DFT results

compound & space group & method & result \\
\hline
CuNiTe4 & C2/m & r2SCAN & nearest-neighbour Cu–Te distance 2.57 Å; nearest-neighbour Ni–Te distance 2.57 Å \\
C$_{2}$H$_{10}$Cl$_{2}$N$_{2}$Pt & #128 & r²SCAN+rVV10 shifted to the HSE06 gap & theoretical offset of the absorption onset above the band gap 2.17 eV; direct absorption onset at α = 10 μm⁻¹ 4.21 eV; absorption coefficient at 589 nm from direct transitions 0.11 per μm; maximum theoretical PV efficiency for a 0.5-micrometer-thick absorber (direct absorption only) 2.0 % \\
Ir$_{2}$RuSc$_{3}$ & #164 & r2SCAN & shear modulus 83.5 GPa; elastic modulus 216 GPa; lateral contraction ratio ν 0.29; crystallographic density D$_{x}$ 10.5 g cm⁻³; bulk modulus −V(∂P/∂V) 172 GPa; universal anisotropy index (5G_V/G$_{R}$ + K$_{V}$/K$_{R}$ − 6) 0.03 \\
MoW & #227 & r2SCAN & C$_{abs}$/V of a small sphere in water (400–700 nm) 9.5 μm²/μm³; C$_{abs}$/V of a small sphere in water (700–1350 nm) 4.9 μm²/μm³ \\
BeTlNaF$_{4}$ & #11 & r²SCAN+rVV10 & m$_{h}$* (DOS) 4.2 mₑ; effective density of states in the valence band at 300 K 2.1e+20 cm⁻³; energy separation ΔE to the next valence band 0.00 eV \\
Cu2HgSiS4 & I-42m & r2SCAN & effective hole mass parallel to the ab plane 1.1 mₑ; m*$_{h}$,∥c 0.96 mₑ \\
GaNaTeSe & #9 & r²SCAN+rVV10 shifted to the HSE06 gap & theoretical offset of the absorption onset above the band gap 0.16 eV; direct absorption onset at α = 10 μm⁻¹ 3.38 eV; absorption coefficient at 589 nm from direct transitions 0.00 per μm; maximum theoretical PV efficiency for a 0.5-micrometer-thick absorber (direct absorption only) 7.9 % \\
MnCu$_{2}$Cs$_{3}$Br$_{9}$ & #164 & r²SCAN+U+rVV10 & Cu atomic magnetic moment μ(Cu) -0.43 Bohr magnetons; Mn atomic magnetic moment μ(Mn) 4.38 Bohr magnetons \\
CuZn2Ga & Cmcm & r2SCAN & heat of formation -0.02 eV per atom \\
VNb$_{4}$MgO$_{12}$ & #1 & r²SCAN+U shifted to the HSE06 gap & theoretical offset of the absorption onset above the band gap 0.17 eV; direct absorption onset at α = 10 μm⁻¹ 1.72 eV; absorption coefficient at 589 nm from direct transitions 13 per μm; maximum theoretical PV efficiency for a 0.5-micrometer-thick absorber (direct absorption only) 27.8 % \\
C12H16Cs2N12O16Zn & C2/m & r²SCAN+rVV10 shifted to the HSE06 gap & long-wavelength refractive index 1.66; ε$_{∞}$ 2.76; n(589 nm) 1.68; zero-frequency electronic birefringence Δn(0) 0.312; birefringence at 589 nm 0.333; V$_{d}$ 44 \\
Sc2ZrRu5B2 & P4/mbm & r2SCAN & reflectivity at 450 nm 49 %; reflectivity at 550 nm 45 %; reflectivity at 633 nm 41 %; reflectivity at 650 nm 42 % \\